{"compound": "CaSrTi₂O₆", "space_group": "Amm2", "system": "at the lattice parameters of CaSrZr₂O₆", "method": "SCAN", "calculated VBM–CBM gap [eV]": 3.0}
{"compound": "Ti₂CN", "space_group": "P4/mmm", "system": "under biaxial strain of +1% in the (100) plane", "method": "GGA-PBE", "unit cell dimension c [Å]": 4.331, "density ρ [g cm⁻³]": 5.051, "nearest-neighbor distance averaged over all atoms [Å]": 2.150, "minimum first-shell distance around Ti [Å]": 2.150, "maximum first-shell Ti–neighbour separation r_max [Å]": 2.166, "strain along the (100) plane normal [%]": -0.530}